Simulation summary

compound  case  theory  remark  lower bound on log10 of the ratio of uptake rates, W(110) to Si₃N₄, at 150 °C  lower bound on log10 of the ratio of uptake rates, W(110) to Si₃N₄, at 250 °C  lower bound on log10 of the ratio of uptake rates, W(110) to Si₃N₄, at 350 °C  upper limit of the common logarithm of the uptake rate on W(110) divided by that on Si₃N₄, 150 °C  upper limit of the common logarithm of the uptake rate on W(110) divided by that on Si₃N₄, 250 °C  upper limit of the common logarithm of the uptake rate on W(110) divided by that on Si₃N₄, 350 °C
W(110) (bare) against a-Si₃N₄ terminated by NH₂ at 4.3 per nm² and NH at 4.3 per nm²  initial uptake of dichlorobis(cyclopentadienyl)hafnium after the inhibitor acetylacetone (enol) (100 Pa; a full layer wherever it stays), precursor at 10 Pa  transition-state theory on rev-vdW-DF2//r²SCAN+rVV10 (no better than guessing on published processes)  this method missed its lab check on sticking probabilities; first steps on ideal surfaces, not a film's selectivity; one patch of a glass that a learned potential made; the limits are for a further step that takes 1 s or no time; the reference surface relaxed to a lower form; the slab has a lower form; this approach missed its lab check on selectivity; uptake on W(110) may be too high  -12.3  -12.8  -12.8  -0.1  -0.4  -0.3